First-principles data

formula  symmetry  system  functional  result
tetragonal ordered Rb₀.₈K₀.₂F  I4/mmm, no. 139  -  HISS+SOC  electron effective mass m* 0.50 m_e
orthorhombic lead palladium oxide  Imma, no. 74  neutral missing palladium atom, 32-atom supercell, referenced to the pure elements  r2SCAN  E_form 1.97 eV